First-principles data

Task: estimate the PBEsol ΔSCF on r2SCAN+rVV10 geometries result for a Ru atom (bonded to 6 C, and to 3 Ir of the surface) of intact adsorbed RuCp2 on uncovered (111) face of iridium (coverage 0.98 per nm²) (remark: not checked against measurements; partly dissociated, with a bond stretched by over 18%; at best metastable, as a reacted form is lower; less sure for a transition metal in a compound).
Answer: core-level Ru 3d5/2 binding-energy shift (relative to Ru bonded to 10 C in gaseous RuCp2, after adding the adsorbate-free surface's work function) -0.33 eV

Q: What does harmonic transition-state theory on rev-vdW-DF2 give for the elementary step SiHCl* → SiCl* + H* on the Si-terminated (011) surface of PtSi (axes b < a < c) (remark: this method missed its lab check on barriers)?
A: The log10 of the forward rate constant in s⁻¹ (200 °C) is 8.9, the log10 of the forward rate constant in s⁻¹ (300 °C) is 9.7, the log10 of the forward rate constant in s⁻¹ (400 °C) is 10.3 and the log10 of the backward rate constant in s⁻¹ (300 °C, per site at unit coverages) is 5.6.

Task: estimate the RPBE//rev-vdW-DF2 result for AlCp adsorbed on Al-terminated Al3Ti(110) (remark: the same calculation in rev-vdW-DF2 missed its lab check on binding energies).
Answer: harmonic free energy of adsorption at 10 Pa (200 °C) -0.08 eV, harmonic free energy of adsorption at 10 Pa (300 °C) 0.16 eV and harmonic free energy of adsorption at 10 Pa (400 °C) 0.40 eV

Task: estimate the GGA-PBEsol result for the band of the Si-O stretch of O bonded to Hf and Si (mixed with the motion of the slab's own bonds; Hf-O stretch of O bonded to Hf and Si; one mode per cell) at the reacting site after the step O-H* + HfCl4 → O-HfCl3* + HCl on amorphous SiO2 with 4.1 OH per nm² (1.5 nm² cell) (remark: such values missed their lab check in r2SCAN+rVV10; one small patch, and a learned potential made the glass; the product may have lower forms).
Answer: harmonic wavenumber 1058 cm-1

Task: estimate the r2SCAN+rVV10 result for Li/Ga co-substituted wurtzite ZnO with cation-site fractions of 4.17% Li and 4.17% Ga (stress-free, one quasi-random Zn44Li2Ga2O48 cell, uniform polarization reversal through the layered hexagonal structure) (remark: this method missed its lab check; real films switch at far lower fields).
Answer: intrinsic coercive field from the path's steepest slope (forward) 17.1 MV/cm and intrinsic coercive field from the path's steepest slope (backward) 16.7 MV/cm

Task: estimate the HSE06 on r2SCAN geometries result for an O atom (bonded to 2 In and 2 Zn; to 1 In and 2 Zn without the defect; 3.79 Å from the defect) at an O vacancy holding one H (charge +1; as H on metal; the missing O was bonded to 2 In and 2 Zn; nearest metals Zn at 2.0 Å, In at 2.3 Å, Zn at 2.4 Å, In at 2.5 Å and Zn at 2.9 Å) in non-crystalline In–Ga–Zn oxide with [In]:[Ga]:[Zn] = 5:1:6 (remark: such values missed their lab check; a learned potential made the glass).
Answer: quadrupole coupling C_Q of ¹⁷O 3.32 MHz

Task: estimate the PBEsol on HSE06 geometries result for Mo on Hf's site in monoclinic HfO2 [P21/c] (charge 0, spin 1, about C1 symmetry, nucleus: Hf with 7 O at 2.04 to 2.24 Å, 3.41 Å from the atom with the most spin) (remark: hardly checked against measurements for such a metal; the isotropic part lacks core polarization).
Answer: isotropic ¹⁷⁷Hf hyperfine coupling a 6.35 MHz and axial ¹⁷⁷Hf hyperfine coupling b (A∥ = a + 2b) 0.29 MHz

Q: What does optB86b-vdW on r2SCAN geometries give for Ru diffusing by the vacancy mechanism in Mo [Im-3m] (on Mo's site, paired with a vacancy of Mo) (remark: not checked against measurements)?
A: The migration barrier (in all three dimensions) is 1.09 eV, the top of the highest hop in which the guest moves (above the lowest guest-vacancy pair) is 0.94 eV and the solute-vacancy binding energy (positive if they attract) is 0.38 eV.

Task: estimate the scalar-relativistic Hartree-Fock result for an isolated system of one neutral ruthenium atom and one neutral bismuth atom (lowest electronic state found, relative to the separate atoms) (remark: not checked against measurements).
Answer: interaction energy (0.9 Å apart) 496.4 eV, interaction energy (1 Å apart) 318.1 eV and interaction energy (1.1 Å apart) 209.1 eV

Task: estimate the r2SCAN+rVV10 result for a surface Co atom (bonded to 9 Co, and to C of the adsorbate; 0.1 Å above the adsorbate-free surface's top heavy atom; one of 3 alike) beside intact adsorbed benzene on uncovered (0001) face of cobalt (coverage 1.19 per nm²).
Answer: shortest bond length Co-Co 2.44 Å, longest bond length Co-Co 2.56 Å and bond length Co-C (to the adsorbate) 2.01 Å

Q: What does r²SCAN give for SnO2 (P42/mnm) doped on the Sn site at an atomic ratio P/(P+Sn) of 4.17% (1.1×10²¹ cm⁻³) (periodic array of neutral dopants, at the undoped r2SCAN lattice, no spin-orbit coupling) (remark: the same calculation in HSE06 missed its lab check)?
A: The Fermi level above the valence band edge is 2.773 eV, the rise of the absorption edge is 1.179 eV, the optical effective mass of the electrons is 0.404 m_e and the unscreened plasma energy is 1.98 eV.

Q: What does harmonic transition-state theory on r2SCAN+rVV10//rev-vdW-DF2 give for the reaction Ru(PF3)2* → Ru(PF3)* + PF3* on Ru(0001) (remark: the same calculation in rev-vdW-DF2 missed its lab check on barriers; a bond is so stretched that an adsorbate may be little more than its pieces; a ligand is bound by another atom than usual; an earlier saddle may be higher)?
A: The log10 of the backward rate constant in s⁻¹ (300 °C, per site at unit coverages) is 3.1.

Task: estimate the HSE06 (partly with r2SCAN force constants) + T-matrix and Boltzmann transport result for Si on Ga's site in zinc-blende GaP [F-43m] (charge +1, no free-carrier scattering, 1e20 defects/cm³) (remark: the same calculation in r2SCAN missed its lab check on dopants that give free carriers).
Answer: lattice thermal conductivity at 300 K (with only the defect's mass change) 84.8 W/(m K)

Q: What does HSE give for a complex of O at an interstitial site and N at an interstitial site (O_{i}–N_{i}) in 4H-CSi [P63mc] (4H polytype, charge +2, spin 1/2, about Cs symmetry, nucleus: Si with 4 C at 1.86 to 1.97 Å, 2.81 Å from the atom with the most spin, mean of 2 alike)?
A: The net spin on the atom (in its Voronoi cell) is 0.044 electrons, the net s spin on the atom (in its PAW sphere) is 0.005 electrons, the net p spin on the atom (in its PAW sphere) is 0.025 electrons and the net d spin on the atom (in its PAW sphere) is 0.005 electrons.

Q: What does LAK + Boltzmann transport with a constant mean free path give for NaTl [Cmcm] (r2SCAN structure, axes c < b < a) (remark: the same calculation in r2SCAN missed its lab check; so anisotropic that a polycrystal's value can lie far from the mean)?
A: The apparent carrier density from the size of the mean Hall coefficient at 295 K is 12.4 ×10²² cm⁻³ and the Hall mobility at 295 K per nm of mean free path is 0.299 cm²/(V s).

Q: What does HSE give for Ti at an interstitial site (Ti_{i}) in cubic AsB (with the pure elements as reservoirs) (remark: a lower state may be missing; a hybrid suits this metal reservoir poorly; not checked against measurements)?
A: The formation energy with Fermi level in mid gap is 3.52 eV, the most stable charge with Fermi level in mid gap is 1 e, the formation energy with Fermi level at valence band top (charge +2) is 2.35 eV, the formation energy with Fermi level at valence band top (charge +1) is 2.61 eV, the formation energy with Fermi level at valence band top (charge 0) is 3.91 eV and the formation energy with Fermi level at valence band top (charge -1) is 5.58 eV.

Task: estimate the PBE0-D3(BJ) result for the gas-phase reaction Al(NCO)3 → Al(NCO)2 + NCO (remark: not checked against measurements).
Answer: bond dissociation enthalpy at 298 K 500.8 kJ/mol and reaction entropy at 298 K and 1 bar 170 J/(mol K)

Q: What does PBEsol (partly with r2SCAN force constants) + T-matrix and Boltzmann transport give for Sn on Al's site in AlSb [F-43m] (charge +1, no free-carrier scattering, 1e20 defects/cm³) (remark: the same calculation in r2SCAN missed its lab check on dopants that give free carriers; the defect's scattering is probably a little low)?
A: The reduction of the lattice thermal conductivity at 300 K is 41 % and the added thermal resistivity at 300 K is 17 m K/kW.

Task: estimate the rev-vdW-DF2//r2SCAN+rVV10 result for the reaction N-H* + RuO4 → N-RuO3(OH)* on NH2/OH/NH-terminated amorphous Si2N2O (1.7, 3.4 and 3.4 groups/nm², respectively) (1.18 nm² cell) (remark: r2SCAN+rVV10 missed its lab check on barriers; its edge-sharing tetrahedra may be unusually reactive; one patch of a glass that a learned potential made; the slab has a lower form).
Answer: transition-state energy (relative to the separated reactants) 0.84 eV

Q: What does RPBE//rev-vdW-DF2 give for the reaction Mo((CH3)3CN)2(N(CH3)2)2* → Mo((CH3)3CN)(N(CH3)2)2* + (CH3)3CN* on Mo/N-terminated β-Mo2N(001) (remark: this method puts whole depositions too far uphill)?
A: The reaction energy (each species adsorbed separately) is -0.31 eV.

Q: What does HSE06 ΔSCF give for an O atom (bonded to 1 H at 0.99 Å and 2 Si at 1.74 to 1.88 Å; bonded to the added H; 1.0 Å into the amorphous SiO2 from the interface) at interstitial H (charge +1; 1.3 Å into the amorphous SiO2 from the interface) in a stack of SiO2 film on the Si(110) substrate (remark: atoms' shifts narrowly missed their lab check; one small model of the interface)?
A: The core-level O 1s binding-energy shift (relative to the mean line inside the amorphous SiO2 without the defect) is 2.20 eV.

Task: estimate the r2SCAN on r2SCAN+rVV10 geometries result for the reaction Si-N + H2S → Si-SH + H-N of one molecule with one Si-N bond in amorphous SiCN:H with a hydrogen content of 39 at.% (simulation cell Si36N22C28H54) (at one 1.71 Å bond picked for a low transition state, with the attacked Si bonded to 4 N, and the leaving N to 1 H and 2 Si at angles of 112° and 127° to the bond) (remark: the same calculation in r2SCAN+rVV10 missed its lab check on reaction energies; the glass is a bond-switching model; the attacked bond doesn't fully break; the product is barely a minimum).
Answer: reaction energy (from the free gas and the empty glass, negative if favourable) 0.46 eV

Q: What does r2SCAN+rVV10 give for one CH4 molecule in amorphous SiC:H with a hydrogen content of 42 at.% (simulation cell Si40C44H60) (at one cell's bottleneck, centred 1.55 Å from the nearest atom of the undisturbed glass, closest contact H to H 1.59 Å, at the transition state) (remark: the glass is a bond-switching model)?
A: The Bader charge of the molecule is -0.01 e, the longest bond length in the molecule is 1.091 Å, the largest displacement of an atom of the glass is 1.25 Å and the strain energy of the glass is 0.62 eV.

Task: estimate the HSE06 ΔSCF on r2SCAN geometries result for an O atom (neighbours Ga at 1.89 Å (which has 4 O), Zn at 1.99 Å (4 O), In at 2.07 Å (5 O), Zn at 2.29 Å (5 O)) in amorphous In-Ga-Zn oxide (In:Ga:Zn = 1:1:2) (defect-free, quenched sample 1) (remark: not checked against measurements; a learned potential made the glass).
Answer: core-level O 1s binding-energy shift (relative to its element's mean in the defect-free film) 0.20 eV

Q: What does r2SCAN+rVV10//rev-vdW-DF2 give for the bond-breaking step that turns adsorbed N(CH3)3 into adsorbed CH3N(CH2)CH3 plus hydrogen adatom on Al/Sc-terminated Al3Sc(111) (remark: the same calculation in rev-vdW-DF2 missed its lab check)?
A: The activation barrier from the adsorbed reactant is 1.33 eV and the energy of the transition state relative to the gas-phase reactant is 0.23 eV.

Task: estimate the r²SCAN result for Pb on Al's site in alpha-Al2O3 [R-3c].
Answer: Bader charge of the Pb atom (defect charge +1) 2.24 e, Bader charge of the Pb atom (defect charge 0) 1.76 e and Bader charge of the Pb atom (defect charge -1) 1.36 e

Task: estimate the ωB97M-V/SMD//B3LYP-D4 result for the aqueous reaction of [Ga(OH)3-NH2]⁻, a cluster representing GaN in basic solution, with OH⁻ to cleave the Ga-N bond (3 further explicit waters, etchant at 1 mol/L, hydrolysis) (remark: this method missed its lab check; continuum solvation is poor at so high a charge; includes the metal's uptake of water; the metal may hold too few waters).
Answer: Gibbs energy of the reactant complex relative to the separated reactants (25 °C) 7.3 kJ/mol, Gibbs energy of the transition state relative to the separated reactants (Ga-N breaks, 25 °C) 14.2 kJ/mol and Gibbs energy of the product complex relative to the separated reactants (25 °C) -1.3 kJ/mol

Task: estimate the HISS result for a hole-induced peroxide defect (self-trapped holes, net charge +2) in amorphous In-Ga-Zn oxide of atomic ratio In:Ga:Zn = 2:1:3 (on atoms within a few Å of an O site at the top of the valence band, originally bonded to Zn at 2.00 Å, Zn at 2.00 Å, Zn at 2.05 Å, In at 2.14 Å) (remark: a learned potential made the glass; not checked against measurements, and a related check on crystals missed; one site in one model).
Answer: transition level below conduction band (+2/0) 1.92 eV and transition level above valence band (+2/0) 1.23 eV

Task: estimate the LAK on r2SCAN geometries result for an In atom (bonded to 5 O; to 7 O without the defect; 2.38 Å from the defect) at interstitial H (charge -1; as a hydroxyl; nearest metals In at 2.4 Å, In at 2.5 Å, In at 2.6 Å, In at 2.8 Å and In at 3.1 Å) in In2O3 in the amorphous state (remark: such values missed their lab check, which had only other elements; a learned potential made the glass; the structure isn't a minimum in HSE06; metals trap two of the electrons, and in HSE06 such forms are almost never as stable as charge +1; includes a lasting rearrangement of the glass).
Answer: quadrupole coupling C_Q of ¹¹⁵In -190 MHz

Task: estimate the LC-ωPBE-D3(BJ)/SMD//B3LYP-D4 with no outer waters and a literature proton hydration energy result for the acid dissociation [LaF3(H2O)5] ⇌ [LaF3(OH)(H2O)3]⁻ + H2O + H⁺ in aqueous solution (remark: the same calculation in ωB97M-V/SMD missed its lab check; the method's mean absolute error on like measurements is 4.1 log units).
Answer: pKa at 25 °C 14.7

Task: estimate the PBEsol + Boltzmann transport with a constant mean free path result for YIrSi3 [I4mm] (r2SCAN structure) (remark: the same calculation in r2SCAN missed its lab check).
Answer: ordinary weak-field Hall coefficient at 295 K (negative if electron-like) (field along a) -0.120 ×10⁻¹⁰ m³/C, ordinary weak-field Hall coefficient at 295 K (negative if electron-like) (field along c) 2.68 ×10⁻¹⁰ m³/C and ordinary weak-field Hall coefficient at 295 K (negative if electron-like) (averaged over directions) 0.812 ×10⁻¹⁰ m³/C

Task: estimate the transition-state theory on r2SCAN+rVV10 (no better than guessing on published processes) result for the initial uptake of (cyclopentadienyl)tris(dimethylamido)hafnium with no inhibitor on bare TiN(100) vs. amorphous SiO2 (4.1 OH nm⁻²) (precursor at 10 Pa) (remark: this method missed its lab check on sticking probabilities; first steps on ideal surfaces, not a film's selectivity; one patch of a glass that a learned potential made; the slab has a lower form; this approach missed its lab check on selectivity; uptake on TiN(100) may be too high).
Answer: log10 of the uptake rate on TiN(100) over that on SiO2 (150 °C) 0.0